DFT results

clean (100) face of TiN versus amorphous Si₃N₄ carrying 4.3 NH₂ and 4.3 NH groups per square nanometer, initial uptake of RuO4 after the inhibitor butylamine (100 Pa; a layer with a one-molecule gap in each cell wherever it stays), precursor gas at 10 Pa by transition-state theory on r²SCAN+rVV10 (no better than guessing on published processes) (remark: this method missed its lab check on sticking probabilities; first steps on ideal surfaces, not a film's selectivity; one patch of a glass that a learned potential made; the slab has a lower form; this approach missed its lab check on selectivity; uptake on Si3N4 is rough; uptake on TiN(100) is rough) → log₁₀ of the uptake selectivity ratio, TiN(100) over Si₃N₄, at 250 °C 4.4